We ran LDA on r2SCAN+rVV10 geometries on an antipolar Pbca Hf0.5Zr0.5O2 (100) slab in vacuum (6 cation layers) (uncapped, strained -3% along both in-plane axes, Hf and Zr each occupying every other cation plane, face indexed on a 10.0 × 5.2 × 5.1 Å lattice) (remark: not checked against measurements) and found that its E_rel of the parent bulk at equal strain (ref. unstrained bulk m-phase, P21/c) is 62.4 meV per cation.
When a freestanding HfO2 membrane with (110) faces and 8 cation layers, derived from the polar oIII polymorph (Pca2_1) (ε_biaxial = -3%, bare slab, polar axis ∥ [001]) is calculated with one-shot HSE06 on r2SCAN+rVV10 orbitals and geometries (remark: not checked against measurements), the E_rel of the parent bulk at equal strain (ref. unstrained bulk m-phase, P21/c) is 171.1 meV per cation.
We ran one-shot HSE06 on r2SCAN+rVV10 orbitals and geometries on a T-phase (P42/nmc) ZrO2 (100) film with 8 layers of metal ions and vacuum on both sides (ε∥ = +3% (biaxial), both faces clean, (hkl) in the 3.6 × 3.6 × 5.2 Å setting) (remark: not checked against measurements) and found that its E_rel of the parent bulk at equal strain (ref. unstrained bulk m-phase, P21/c) is 147.0 meV per cation.